Computed values

With HISS, we obtain for TaHfCN (space group #51) a density of states within about 0.2 eV of the Fermi level of 0.163 states/eV per atom.

Calculations on Ta5Ni2 (space group I4/mmm) with HISS yield a density of states within about 0.2 eV of the Fermi level of 0.706 states/eV per atom.

Calculations on IrTi (space group #65) (+0.75% biaxial strain in the (001) plane) with DFT (LDA) yield a density of states within about 0.2 eV of the Fermi level of 0.807 states/eV per atom and a mean Fermi velocity of 3.554 10⁵ m/s.

With DFT (LDA), we obtain for Z phase (CrTaN) (+0.75% biaxial strain in the (001) plane) a density of states within about 0.2 eV of the Fermi level of 0.373 states/eV per atom.

With DFT-PBEsol, we obtain for GaIr2Hf (space group #139) a density of states within about 0.2 eV of the Fermi level of 0.226 states/eV per atom and a mean Fermi velocity of 8.738 10⁵ m/s.

Calculations on 2H-vanadium ditelluride (space group #194) with r2SCAN-L yield a density of states within about 0.2 eV of the Fermi level of 0.177 states/eV per atom, a spin polarisation near the Fermi level of 4.11 % and a largest spin moment on one atom of 1.102 μB.

Calculations on AlAuZr (space group #194) (+3% uniaxial strain along [11-20], other dimensions held) with DFT-HSE06 yield a density of states within about 0.2 eV of the Fermi level of 0.537 states/eV per atom, an energy relative to the unstrained cell of 13.19 meV/atom and a uniaxial stress, positive in tension of 7.010 GPa.

With DFT-HSE06, we obtain for ordered Ta0.5Nb0.5 (space group #227) a density of states within about 0.2 eV of the Fermi level of 1.146 states/eV per atom and a mean Fermi velocity of 6.758 10⁵ m/s.

With GW (G0W0 from PBEsol), we obtain for L10 iron platinum a density of states within about 0.2 eV of the Fermi level of 0.702 states/eV per atom and a spin polarisation near the Fermi level of -53.13 %.

Calculations on In2Ni3Ca (space group #191) with DFT-HSE06 yield a density of states within about 0.2 eV of the Fermi level of 0.267 states/eV per atom.

Calculations on CuIr (space group #99) with vdW-DF yield a density of states within about 0.2 eV of the Fermi level of 1.068 states/eV per atom.

Calculations on Sn2Ni3Cu2 (space group #166) (on the lattice of Au2Ni3Sn2) with DFT-r2SCAN yield a density of states within about 0.2 eV of the Fermi level of 0.499 states/eV per atom.